First-principles data

Within rev-vdW-DF2, the (100) surface of Ag2CuSbSe4 [I-42m] (14.3 Å film) is found to have a DOS within ~0.2 eV of E<sub>F</sub> of 0.416 states/eV per atom.